Computed values

| Crystal | Case | Theory | Shortest W-Al distance [Å] | Expansion normal to the boundary, relative to the clean one [Å] |
|---|---|---|---|---|
| W_Sc substitution at the Σ5 (310)[001] STGB in Cu3Au-type Al3Sc | GB solute coverage = 0.95 atoms nm⁻² | r2SCAN | 2.72 | -0.04 |